Calculations on C6H14N4O4Te2 (space group P-1) with vdW-DF3-opt1 yield a calculated bandgap of 1.49 eV. Calculations on URh2Ge2 (space group I4/mmm) (+0.8% uniaxial strain along [100]) with PBEsol yield a magnetic moment of 0.00 μB/atom. With PET-OMat-S (machine-learned potential), we obtain for CsPbIBr2 (space group #36) an E_f of -1.36 eV atom⁻¹. With HSE06+D3, we obtain for CFN (space group #59) (at p = 1.5 GPa) a cell volume per atom of 15.0 Å^3/atom. With PBEsol, we obtain for MnCoNi14 (space group #38) (-3.6% uniaxial strain parallel to [010]) a magnetic moment of 0.81 μB/atom. Calculations on Zr2CoNiSi2 (space group #12) (+1.5% uniaxial strain parallel to [100]) with r2SCAN yield a cell volume per atom of 14.8 Å^3/atom. Calculations on spinel ZnGa2O4 with PBEsol yield a mh* (harmonic average over directions) of 1.620 m_0. With HSE06, we obtain for ordered Ga0.25Al0.75Sb0.25P0.25As0.5 (space group #38) a cell volume per atom of 23.8 Å^3/atom. With rev-vdW-DF2, we obtain for Sr2SnI6 (space group #166) (at p = 3 GPa) a cell volume per atom of 37.8 Å^3/atom. Calculations on Pt2GaS3 (space group #8) (in the Ni2GaS3 lattice) with PBEsol yield a near-Fermi-level density of states (DOS, window half-width ≈ 0.4 eV) of 0.329 states/eV per atom. Calculations on Li7TaO6 (space group #146) ((10-10) in-plane biaxial strain of +1%) with HSE06 yield a c-axis length of 14.71 angstrom, a calculated density of 4.172 g/cm³, an average distance from each atom to its closest neighbor of 1.922 angstrom, a shortest O nearest-neighbour distance of 1.859 angstrom, a longest O–neighbour distance in the first coordination sphere of 2.096 angstrom and an out-of-plane strain ε⊥ for the (10-10) orientation of -0.769 %. With PBEsol, we obtain for MgCu2SiSSe3 (space group #8) ((001) in-plane biaxial strain of -0.8%) a cell volume per atom of 20.6 Å^3/atom.